AlTaO4 (space group C2/c), +2.25% biaxial strain in the (001) plane; SevenNet-0 (machine-learned potential); E$_{strain}$: 2.471 meV/atom; average of the two in-plane principal stresses (tension taken as positive): -0.979 GPa
TiHfCN (space group R-3m), -2% uniaxial strain along [11-20]; PET-OMAD-S (machine-learned potential); E$_{strain}$: 5.301 meV/atom; stress along the uniaxial loading direction (positive for tension): -8.005 GPa
ordered Mg$_{0.5}$Zn$_{0.5}$O (space group Ima2, #46), under uniaxial strain of +0.75% in the [010] direction; rigid-ion Morse (force field); E$_{strain}$: 0.171 meV/atom; stress along the uniaxial loading direction (positive for tension): 0.622 GPa
SnGeSi3 (space group R3m), +1% biaxial strain in the (0001) plane; MACE-MPA-0 (machine-learned potential); E$_{strain}$: 1.962 meV/atom; average of the two in-plane principal stresses (tension taken as positive): 1.312 GPa
YBiV$_{2}$O$_{8}$ (space group I$\bar{4}$m2, #119), +3% biaxial strain in (110), no Poisson relaxation; DFT (PBEsol) (remark: doubtful); E$_{strain}$: 21.27 meV/atom
ordered Ta$_{0.75}$Nb$_{0.25}$C (space group Cmmm, #65), under uniaxial strain of +1.5% in the [001] direction; DFT (PBE) (remark: doubtful); E$_{strain}$: 3.977 meV/atom
GaAl$_{5}$Sb$_{3}$As$_{3}$ (space group Pm, #6), under uniaxial strain of +1% in the [001] direction; PET-MAD-S 1.6+D3(BJ) (machine-learned potential); E$_{strain}$: 0.839 meV/atom; stress along the uniaxial loading direction (positive for tension): 1.055 GPa
Pb$_{2}$ZrTiO$_{6}$ (space group Pmm2, #25), biaxial ε$_{∥}$ = +1%, (001) plane; DFT (PBEsol); E$_{strain}$: 1.598 meV/atom; average of the two in-plane principal stresses (tension taken as positive): 1.906 GPa